DFT results

## antifluorite magnesium plumbide
r2SCAN+SOC results
remark: doubtful
mean density of states in a window of roughly ±0.4 eV centred on EF: 0.109 states/eV per atom

## tetragonal Cl2Fe2O5Sr3 [I4/mmm, no. 139], Te-on-Cl substitution (Te_Cl), dopant: Te, 25%
DFT (PBEsol) results
remark: not the ground state
mean density of states in a window of roughly ±0.4 eV centred on EF: 0.333 states/eV per atom
spin polarization P close to the Fermi level: -28.12 %
total spin magnetic moment of the cell: 13.72 μ_B
largest local magnetic moment (spin contribution): 2.768 μ_B

## rhombohedral As3Cd4Rb [R-3m, no. 166]
LAK results
mean density of states in a window of roughly ±0.4 eV centred on EF: 0.029 states/eV per atom

## rhombohedral C3Hf2NTi2 [R3m, no. 160], B-on-C substitution (B_C) (site 2 of 3), dopant: B, 16.7%
DFT (PBE) results
mean density of states in a window of roughly ±0.4 eV centred on EF: 0.220 states/eV per atom

## Co9Cu5 [P3m1], Fe substituting for Co (site 9 of 9), 11.1% Fe
DFT (PBEsol) results
mean density of states in a window of roughly ±0.4 eV centred on EF: 0.855 states/eV per atom
spin polarization P close to the Fermi level: -50.06 %
total spin magnetic moment of the cell: 14.9 μ_B
largest local magnetic moment (spin contribution): 2.251 μ_B

## WMoN2 [P3m1], C substituting for N (site 4 of 4), 1 in 16
DFT (PBE) results
mean density of states in a window of roughly ±0.4 eV centred on EF: 0.428 states/eV per atom

## Si4GeC3 [P-43m]
r2SCAN meta-GGA results
remark: doubtful
mean density of states in a window of roughly ±0.4 eV centred on EF: 0.085 states/eV per atom

## tetragonal As2Sb2Zn4Zr [P4/mmm, no. 123], Bi-on-Zr substitution (Bi_Zr), sublattice concentration 1/4
DFT (PBEsol) results
mean density of states in a window of roughly ±0.4 eV centred on EF: 0.263 states/eV per atom

## hexagonal HfN2Zr [P-6m2, no. 187], O-on-N substitution (O_N), -1.2% equibiaxial strain parallel to (0001), O doping level 12.5%
DFT (PBEsol) results
mean density of states in a window of roughly ±0.4 eV centred on EF: 0.286 states/eV per atom

## TiZr2NbO8 [Pmmm]
rSCAN results
remark: doubtful
mean density of states in a window of roughly ±0.4 eV centred on EF: 0.249 states/eV per atom
spin polarization P close to the Fermi level: 40.90 %

## monoclinic BaNaP6 [Cm, no. 8], Ta-on-Na substitution (Ta_Na), sublattice concentration 1/4
DFT (PBE) results
mean density of states in a window of roughly ±0.4 eV centred on EF: 0.287 states/eV per atom

## Cs4Ba3Na5 [Amm2]
DFT (PBE) results
mean density of states in a window of roughly ±0.4 eV centred on EF: 1.041 states/eV per atom

## titanium nitride, H-on-N substitution (H_N), sublattice concentration 1/16
r2SCAN meta-GGA results
mean density of states in a window of roughly ±0.4 eV centred on EF: 0.407 states/eV per atom

## monoclinic C5Nb2Ta3 [C2/m, no. 12], Hf-on-Ta substitution (Hf_Ta) (site 2 of 2), dopant: Hf, 11.1%
revTPSS results
mean density of states in a window of roughly ±0.4 eV centred on EF: 0.331 states/eV per atom

## trigonal NbS2Se2W [P3m1, no. 156]
DFT-LDA results
remark: doubtful
mean density of states in a window of roughly ±0.4 eV centred on EF: 0.382 states/eV per atom

## orthorhombic GeSi [Iba2, no. 45]
revTPSS results
mean density of states in a window of roughly ±0.4 eV centred on EF: 0.145 states/eV per atom